Computed values

WMo in Cmmm by PBE => D(E) averaged from about 0.2 eV below to about 0.2 eV above EF 0.532 states/eV per atom, average vF 7.765 10⁵ m/s
RhSn in P213 by rSCAN (remark: doubtful) => D(E) averaged from about 0.2 eV below to about 0.2 eV above EF 0.215 states/eV per atom
FeB-type titanium monosilicide in Pnma, (100) surface, 13.1 Å slab by PBE => D(E) averaged from about 0.2 eV below to about 0.2 eV above EF 0.549 states/eV per atom
Li3Ag in Fm-3m, (110) surface, 6.8 Å slab by PBE+D4 (remark: doubtful) => D(E) averaged from about 0.2 eV below to about 0.2 eV above EF 0.390 states/eV per atom
SrAlGe in P-6m2, (11-20) surface, 8.6 Å slab by r2SCAN+SOC => D(E) averaged from about 0.2 eV below to about 0.2 eV above EF 0.445 states/eV per atom
Si5C in Imm2 by WC => D(E) averaged from about 0.2 eV below to about 0.2 eV above EF 0.076 states/eV per atom
MoSeTe in Pm, sheet, 2 layers by PBE+D3(BJ) => D(E) averaged from about 0.2 eV below to about 0.2 eV above EF 0.252 states/eV per atom
MnCoNi in P3m1 by PBEsol => D(E) averaged from about 0.2 eV below to about 0.2 eV above EF 1.537 states/eV per atom, average vF 2.561 10⁵ m/s, spin polarization P close to the Fermi level 3.43 %, highest spin moment of any atom 0.759 μB
CsYAg8 in C2/m, (010) surface, 9.4 Å slab by PBE => D(E) averaged from about 0.2 eV below to about 0.2 eV above EF 0.483 states/eV per atom
manganese selenide (MnSe) in Fm-3m by r²SCAN => D(E) averaged from about 0.2 eV below to about 0.2 eV above EF 0.361 states/eV per atom, average vF 6.708 10⁵ m/s, spin polarization P close to the Fermi level 7.06 %, highest spin moment of any atom 4.247 μB
TiNbO4, (100)-oriented film, ~10 Å thick ({110} of the parent tetragonal lattice), outermost O replaced by S by PBEsol => D(E) averaged from about 0.2 eV below to about 0.2 eV above EF 0.521 states/eV per atom, spin polarization P close to the Fermi level 17.71 %, highest spin moment of any atom 0.484 μB
Ti2GeSi3 in P2/c, (001) surface, 8.6 Å slab by PBEsol => D(E) averaged from about 0.2 eV below to about 0.2 eV above EF 0.698 states/eV per atom